Calculated properties

Compound & Symmetry & Case & Method & Remark & Result \\
\hline
BaHgSe2 & Amm2 & - & PET-MAD-S 1.6 (machine-learned potential) & without LO-TO splitting & top optical phonon 232 cm-1 \\
LaPd2Ga & R-3m & on the lattice of LaNi2Ga & HSE06 & - & computed band gap 0.00 eV \\
tetragonal Rb4OBrI & I4mm & on the lattice of K4OBrI & PBEsol & - & computed band gap 0.70 eV \\
orthorhombic LaGeN2F & Cmcm & - & r2SCAN & - & computed band gap 1.89 eV \\